Computed values

## elementary step HN(CH₃)₂* + * → N(CH₃)₂* + H* on Ir(111)
harmonic transition-state theory on optB88-vdW//rev-vdW-DF2 results
remark: the same calculation in rev-vdW-DF2 missed its lab check on barriers
log10 k_fwd (s⁻¹) at 200 °C: 3.6
log10 k_fwd (s⁻¹) at 300 °C: 5.3
log10 k_fwd (s⁻¹) at 400 °C: 6.5
log₁₀(k_−1/s⁻¹), reverse step, per site with θ = 1 for each reacting adsorbate, T = 300 °C: 7.3
log10 of the probability of reaction per surface impingement from the gas at 300 °C: 0.0

## the reaction Rh(cyclo[CCHCHCHCH])(C2H4)2* → Rh(C2H4)2* + cyclo[CCHCHCHCH]* on Rh(111)
harmonic transition-state theory on rev-vdW-DF2 results
remark: this method missed its lab check on barriers; the saddle has no imaginary mode on a rigid slab
log10 k_fwd (s⁻¹) at 200 °C: 7.2
log10 k_fwd (s⁻¹) at 300 °C: 8.2
log10 k_fwd (s⁻¹) at 400 °C: 8.9
log₁₀(k_−1/s⁻¹), reverse step, per site with θ = 1 for each reacting adsorbate, T = 300 °C: 11.8

## reaction Ru(tmm)(CO)3* → Ru(CO)3* + tmm* on Ru(0001) precovered with 1.9 tmm per nm², 1.59 nm² cell, tmm: trimethylenemethane
harmonic transition-state theory on r2SCAN+rVV10//rev-vdW-DF2 results
remark: the same calculation in rev-vdW-DF2 missed its lab check on clean surfaces' barriers; DFT didn't follow the whole path; may be too fast, as any rise to the separated fragments isn't counted
log10 k_fwd (s⁻¹) at 200 °C: 0.0
log10 k_fwd (s⁻¹) at 300 °C: 2.2
log10 k_fwd (s⁻¹) at 400 °C: 3.8
log10 of the reactive uptake coefficient at 300 °C, excluding site blocking by the layer: 0.0

## reaction Mo(N(CH3)2)3* → Mo(N(CH3)2)2* + N(CH3)2* on Si-terminated hexagonal MoSi2(10-11)
harmonic transition-state theory on optB88-vdW//rev-vdW-DF2 results
remark: the same calculation in rev-vdW-DF2 missed its lab check on barriers; the saddle has no imaginary mode on a rigid slab
log10 k_fwd (s⁻¹) at 200 °C: 12.0
log10 k_fwd (s⁻¹) at 300 °C: 12.1
log10 k_fwd (s⁻¹) at 400 °C: 12.2
log₁₀(k_−1/s⁻¹), reverse step, per site with θ = 1 for each reacting adsorbate, T = 300 °C: 2.0

## the reaction HBr* + O* → OH* + Br* on Mo(321)
harmonic transition-state theory on RPBE//rev-vdW-DF2 results
log10 of the site-normalized forward rate constant in s⁻¹ at unit coverages, 200 °C: 13.0
log10 of the site-normalized forward rate constant in s⁻¹ at unit coverages, 300 °C: 13.1
log10 of the site-normalized forward rate constant in s⁻¹ at unit coverages, 400 °C: 13.1
log₁₀(k_−1/s⁻¹), reverse step, per site with θ = 1 for each reacting adsorbate, T = 300 °C: -4.2

## the reaction C2H5* → CH3* + CH2* on Si-terminated NiSi2(111)
harmonic transition-state theory on r2SCAN+rVV10//rev-vdW-DF2 results
remark: the same calculation in rev-vdW-DF2 missed its lab check on barriers
log10 k_fwd (s⁻¹) at 200 °C: -15.7
log10 k_fwd (s⁻¹) at 300 °C: -10.7
log10 k_fwd (s⁻¹) at 400 °C: -7.1
log₁₀(k_−1/s⁻¹), reverse step, per site with θ = 1 for each reacting adsorbate, T = 300 °C: -7.6

## CCCCC* → CCC* + C2* on Ni/Si-terminated NiSi(111)
harmonic transition-state theory on optB88-vdW//rev-vdW-DF2 results
remark: the same calculation in rev-vdW-DF2 missed its lab check on barriers; the surface itself rearranges
log10 k_fwd (s⁻¹) at 200 °C: -0.2
log10 k_fwd (s⁻¹) at 300 °C: 2.3
log10 k_fwd (s⁻¹) at 400 °C: 4.0

## the reaction SiOC(CF3)(CHC(CF3)(O))* → hfac* + Si* on Cu(111), hfac: hexafluoroacetylacetonate
harmonic transition-state theory on RPBE//rev-vdW-DF2 results
remark: only an estimate, as no saddle converged
log10 k_fwd (s⁻¹) at 200 °C: 13.0
log10 k_fwd (s⁻¹) at 300 °C: 13.1
log10 k_fwd (s⁻¹) at 400 °C: 13.1
log₁₀(k_−1/s⁻¹), reverse step, per site with θ = 1 for each reacting adsorbate, T = 300 °C: 12.0

## the reaction SiIN(C(CH3)(NCH3))(CH3)* → SiN(C(CH3)(NCH3))(CH3)* + I* on Si-terminated IrSi(011) (axes b < a < c)
harmonic transition-state theory on r2SCAN+rVV10//rev-vdW-DF2 results
remark: the same calculation in rev-vdW-DF2 missed its lab check on barriers
log10 k_fwd (s⁻¹) at 200 °C: 7.3
log10 k_fwd (s⁻¹) at 300 °C: 8.3
log10 k_fwd (s⁻¹) at 400 °C: 9.1
log₁₀(k_−1/s⁻¹), reverse step, per site with θ = 1 for each reacting adsorbate, T = 300 °C: 7.4

## the reaction Ti(NH2)I3* → Ti(HI)(NH)I2* on N/Ti-terminated TiN(100)
harmonic transition-state theory on r2SCAN+rVV10//rev-vdW-DF2 results
remark: the same calculation in rev-vdW-DF2 missed its lab check on barriers
log10 k_fwd (s⁻¹) at 200 °C: -12.4
log10 k_fwd (s⁻¹) at 300 °C: -7.8
log10 k_fwd (s⁻¹) at 400 °C: -4.5
log10 k_b(300 °C) in s⁻¹, backward reaction: 11.1